First-principles data

Compound	Symmetry	Case	Method	Calculated largest spacing between adjacent energy levels near the Fermi level [eV]	Calculated electronic gap between occupied and empty levels [eV]
Ga₂ZnO₄	I4₁/amd	substitutional Ag on the Ga site, 1 of 8 replaced	r2SCAN	0.647	0.287